Calculated properties

formula; space group; system; functional; result
Co2PdIn2; I4/mmm; double counting: fixed, bands: r2scan, kelvin: 600; r2SCAN+DMFT at 600 K with a fixed double counting, paramagnetic; "PM-state E_gap (DMFT) 0.0 eV; max. long-lived local moment m_z (DMFT, PM phase) 0.89 μ_B; largest single-axis instantaneous local moment from dynamical mean-field theory 1.59 μ_B"
monoclinic Na2GeIrO6; P2_1/c; -; r²SCAN; "maximum local magnetic moment 1.01 μ_B; magnetic polarization J 0.00 T; ferromagnetic stabilization energy relative to the lowest competing magnetic order -93 meV per magnetic atom"
tetragonal ScNbV4In2; P4/mmm; double counting: fixed, bands: r2scan, kelvin: 600; r2SCAN+DMFT at 600 K with a fixed double counting; magnetic-ion contribution to the states at the poorer edge of the DMFT gap (0 if there is no gap or a wide band sets it) 0.00 %
CaCuMgVSe4; P4/nmm; -; r²SCAN; "maximum local magnetic moment 2.30 μ_B; magnetic polarization J 0.00 T; magnitude of the spin polarisation P at the Fermi energy 0.00 %; ferromagnetic stabilization energy relative to the lowest competing magnetic order -4 meV per magnetic atom"